Within r2SCAN meta-GGA, LaIrPdSn₂ [P4/nmm, #129] is found to have a DOS(EF) (with SOC) of 0.60 per eV per atom.
CePdGa [Pnma, #62] was studied in r2SCAN meta-GGA, where its m(Ce) equals 0.94 μB.
NaCd₂ScCl₈ [P2/m, #10] was studied in r2SCAN+rVV10, where its hole effective mass at 17° from [101] equals 2.6 mₑ, its mh* (∥ b) equals 7.6 mₑ and its hole effective mass at 13° from [101̄] equals 9.9 mₑ.
SrPtIn [P2₁/m, #11] was studied in r2SCAN meta-GGA, where its electronic density of states at the Fermi level N(EF) equals 0.54 per eV per atom.
Within r2SCAN shifted to the HSE06 gap, Mg₂ZrSnO₆ [R3, #146] is found to have an absorption threshold for vertical transitions at α = 1 μm⁻¹ of 5.92 eV, a computed absorption edge offset above Eg of 0.09 eV, an absorption threshold for vertical transitions at α = 10 μm⁻¹ of 6.14 eV, an α_dir(589 nm) of 0.00 per μm and a limiting efficiency of a 0.5-micrometre-thick solar cell based on the direct absorption spectrum of 0.0 %.
Y2Au5Si3 [Cmc21] was studied in r2SCAN meta-GGA, where its atomic volume equals 18.7 Å³ per atom.
Within r2SCAN meta-GGA, V₃C [Pmmn, #59] is found to have an electronic density of states at the Fermi level N(EF) of 0.56 per eV per atom.
BaYAu [P4/nmm, #129] was studied in r2SCAN meta-GGA, where its mean Bader basin volume V_Bader of Ba equals 34.8 Å^3, its mean Bader basin volume V_Bader of Y equals 19.5 Å^3 and its mean Bader basin volume V_Bader of Au equals 47.2 Å^3.